Calculated properties

Compound & Symmetry & Case & Theory & Remark & Result \\
\hline
ZnHgCdS$_3$ & P3m1 & neutral point defect V$_{\mathrm{Hg}}$ (site 2 of 2), 36-site supercell & DFT (PBE) & doubtful: the moment doesn't fit the electron count, so bands are partly filled on this k-mesh & cell spin magnetic moment 0.876 μ_B; largest single-site spin moment (m$_{max}$) 0.115 μ_B \\
GaIn$_3$TeSe$_3$ & P3m1 & neutral point defect V$_{\mathrm{In}}$ (site 1 of 3), 32-site supercell & PBE+D3(BJ) & doubtful & cell spin magnetic moment 0.456 μ_B; largest single-site spin moment (m$_{max}$) 0.028 μ_B \\
Al$_2$GaInO$_6$ & Cm & neutral point defect V$_{\mathrm{Al}}$ (6-fold site), 30-site supercell & DFT-LDA & - & cell spin magnetic moment 3 μ_B; largest single-site spin moment (m$_{max}$) 0.642 μ_B \\
CrNaSe$_2$ & R$\bar{3}$m & point defect Cd$_{\mathrm{Na}}$, 1/7 substitution & DFT-LDA & doubtful: the moment doesn't fit the electron count, so bands are partly filled on this k-mesh & cell spin magnetic moment 21.49 μ_B; largest single-site spin moment (m$_{max}$) 2.791 μ_B \\
cobalt chromite & I4$_1$/amd & point defect Mn$_{\mathrm{Co}}$, 1/4 substitution & DFT (PBEsol) & - & cell spin magnetic moment 9.999 μ_B; largest single-site spin moment (m$_{max}$) 4.147 μ_B \\
ZnMg$_3$O$_4$ & Pm$\bar{3}$m & point defect Ga$_{\mathrm{Mg}}$, 1/12 substitution & vdW-DF & doubtful & cell spin magnetic moment 0.379 μ_B; largest single-site spin moment (m$_{max}$) 0.106 μ_B \\
Sc$_2$YN$_3$ & Cmcm & point defect C$_{\mathrm{N}}$ (next to 4 Sc and 2 Y), C doping level: 4.17% & r2SCAN meta-GGA & doubtful & cell spin magnetic moment 0.222 μ_B; largest single-site spin moment (m$_{max}$) 0.070 μ_B \\
cesium dichloroiodide & R$\bar{3}$m & neutral point defect Cl$_{\mathrm{i}}$, 32-site supercell & DFT (PBEsol) & - & cell spin magnetic moment 1 μ_B; largest single-site spin moment (m$_{max}$) 0.402 μ_B \\
Hg$_5$S$_4$Te & I$\bar{4}$m2 & point defect Bi$_{\mathrm{Te}}$, 1/5 substitution & DFT-LDA & doubtful: the moment doesn't fit the electron count, so bands are partly filled on this k-mesh & cell spin magnetic moment 0.695 μ_B; largest single-site spin moment (m$_{max}$) 0.207 μ_B \\
GeSi2N4 & Imma & C substituting for N (next to 1 Ge and 3 Si), 1 in 16 & DFT (PBEsol) & doubtful & cell spin magnetic moment 0.455 μ_B; largest single-site spin moment (m$_{max}$) 0.111 μ_B \\
GeO2 & I41/amd & Ag substituting for Ge, 1 in 10 & DFT (PBEsol) & - & cell spin magnetic moment 1 μ_B; largest single-site spin moment (m$_{max}$) 0.332 μ_B \\
Al$_2$TeSe & - & point defect As$_{\mathrm{Te}}$ (site 3 of 3) in a sheet, As doping level: 11.1% & DFT (PBEsol) & - & cell spin magnetic moment 1 μ_B; largest single-site spin moment (m$_{max}$) 0.169 μ_B \\
Zn2SSe & P3m1 & P substituting for Se (site 3 of 3), 16.7% P & AM05 & doubtful & cell spin magnetic moment 0.105 μ_B; largest single-site spin moment (m$_{max}$) 0.053 μ_B \\
M-yttrium tantalate & - & point defect Ti$_{\mathrm{Y}}$, Ti doping level: 25% & DFT (PBE) & - & cell spin magnetic moment 0.999 μ_B; largest single-site spin moment (m$_{max}$) 0.873 μ_B \\
tungsten ditelluride & - & point defect Ta$_{\mathrm{W}}$ in a sheet, Ta doping level: 14.3% & DFT (PBEsol) & doubtful: the moment doesn't fit the electron count, so bands are partly filled on this k-mesh & cell spin magnetic moment 0.555 μ_B; largest single-site spin moment (m$_{max}$) 0.069 μ_B \\
Bi$_2$YO$_4$Cl & P4/mmm & point defect Cd$_{\mathrm{Bi}}$, Cd doping level: 25% & r2SCAN meta-GGA & doubtful & cell spin magnetic moment 0.998 μ_B \\
TiSi6C7 & R3m & B substituting for C (site 3 of 7), 4.76% B & SCAN & - & cell spin magnetic moment 1 μ_B; largest single-site spin moment (m$_{max}$) 0.339 μ_B \\
Ba2CoO4 & Pnma & neutral O interstitial, 28-atom cell & DFT (PBEsol) & not the ground state & cell spin magnetic moment 18 μ_B; largest single-site spin moment (m$_{max}$) 2.740 μ_B \\
hydrophilite (calcium chloride) & - & point defect Se$_{\mathrm{Cl}}$, 1/16 substitution & r2SCAN meta-GGA & - & cell spin magnetic moment 1 μ_B; largest single-site spin moment (m$_{max}$) 0.527 μ_B \\
SnMg$_2$GeO$_6$ & R3 & neutral point defect V$_{\mathrm{Sn}}$, 40-site supercell & PW91 & - & cell spin magnetic moment 4 μ_B; largest single-site spin moment (m$_{max}$) 0.587 μ_B \\
MoSSe & P$\bar{6}$m2 & point defect As$_{\mathrm{Se}}$, 1/8 substitution & optB86b-vdW & doubtful & cell spin magnetic moment 0.228 μ_B; largest single-site spin moment (m$_{max}$) 0.033 μ_B \\
chalcopyrite lithium gallium telluride & - & point defect Ge$_{\mathrm{Ga}}$, 1/10 substitution & r2SCAN meta-GGA & - & cell spin magnetic moment 1 μ_B; largest single-site spin moment (m$_{max}$) 0.128 μ_B \\
Al$_3$BN$_4$ & P$\bar{4}$2m & neutral point defect Li$_{\mathrm{i}}$, +2.4% biaxial strain in the (001) plane, 32-atom supercell & DFT (PBEsol) & - & cell spin magnetic moment 0.969 μ_B; largest single-site spin moment (m$_{max}$) 0.162 μ_B \\
AlIn$_2$P$_2$Sb & P3m1 & neutral point defect V$_{\mathrm{In}}$ (site 1 of 4), 36-site supercell & DFT (PBEsol) & doubtful: the moment doesn't fit the electron count, so bands are partly filled on this k-mesh & cell spin magnetic moment 0.524 μ_B; largest single-site spin moment (m$_{max}$) 0.071 μ_B \\
ScYSi$_2$O$_7$ & C2 & neutral point defect Li$_{\mathrm{i}}$, 33-site supercell & DFT-LDA & doubtful: the moment doesn't fit the electron count, so bands are partly filled on this k-mesh & cell spin magnetic moment 0.626 μ_B; largest single-site spin moment (m$_{max}$) 0.162 μ_B \\
SnAl$_2$PbO$_6$ & R3 & point defect P$_{\mathrm{O}}$ (site 1 of 2), P doping level: 8.33% & revPBE+D3(BJ) & - & cell spin magnetic moment 1 μ_B; largest single-site spin moment (m$_{max}$) 0.242 μ_B \\
In$_6$PAs$_3$Sb$_2$ & P3m1 & point defect Cd$_{\mathrm{In}}$ (site 1 of 6), 1/18 substitution & AM05 & doubtful & cell spin magnetic moment 0.003 μ_B; largest single-site spin moment (m$_{max}$) 0.000 μ_B \\
rutile CrO2 & P42/mnm & Fe substituting for Cr, 25% Fe & HSE06 hybrid DFT & - & cell spin magnetic moment 8 μ_B; largest single-site spin moment (m$_{max}$) 2.189 μ_B \\
TlBiS2 & R-3m & P substituting for S, under +1.5% of biaxial strain in the (0001) plane, 12.5% P & DFT-LDA & doubtful: it relaxed to a cell whose proportions differ from the given one's by over 8% & cell spin magnetic moment 0.000 μ_B; largest single-site spin moment (m$_{max}$) 0.000 μ_B \\
BaClBr & P4/nmm & neutral Br vacancy, 24-atom cell & DFT-LDA & doubtful: a missing or small moment may come from starting with too little spin, or none & cell spin magnetic moment 0.000 μ_B; largest single-site spin moment (m$_{max}$) 0.000 μ_B \\
arsenic & - & point defect Te$_{\mathrm{As}}$ in a sheet, biaxially strained in plane by +2%, doped at 1 in 32 & DFT (PBEsol) & doubtful & cell spin magnetic moment 0.493 μ_B; largest single-site spin moment (m$_{max}$) 0.079 μ_B \\
Sc$_4$S$_3$Se$_3$ & - & point defect Pb$_{\mathrm{Sc}}$ (next to 4 S and 2 Se) in a sheet, 1/8 substitution & DFT (PBE) & doubtful & cell spin magnetic moment 0.109 μ_B; largest single-site spin moment (m$_{max}$) 0.016 μ_B \\